- PdPtIn [C2/m]: r2SCAN unsigned quadrupole coupling constant (QCC) of In 107 MHz, highest pure quadrupole resonance frequency of indium 17.8 MHz
- HoZrSb [I4/mmm]: r2SCAN+rVV10 average imaginary part of the interband relative permittivity (800–2500 nm) 25